First-principles data

At the sX-LDA level, a $\mathrm{Ba_{K}}$ center in NbKRb$_{2}$O$_{4}$ (space group No. 121) (1 in 4) (remark: doubtful) shows a net spin moment of the cell of 0.492 μB and a largest spin moment on one atom of 0.046 μB.
At the TASK level, a $\mathrm{Na_{Al}}$ center in zincblende AlSb (1 in 16) (remark: doubtful: the moment doesn't fit the electron count, so bands are partly filled on this k-mesh) shows a net spin moment of the cell of 0.883 μB and a largest spin moment on one atom of 0.071 μB.
According to BLYP, a $\mathrm{Vac_{Ag}}^{×}$ center in AgMgCsSe$_{2}$ (space group No. 12) (30-atom cell) has a net spin moment of the cell of 1 μB and a largest spin moment on one atom of 0.427 μB.
At the SCAN+rVV10 level, a $\mathrm{Ir_{Mg}}$ center (site 1 of 2) in Mg$_{2}$SiO$_{4}$ (space group No. 164) (1 in 12) shows a net spin moment of the cell of 0.999 μB and a largest spin moment on one atom of 0.825 μB.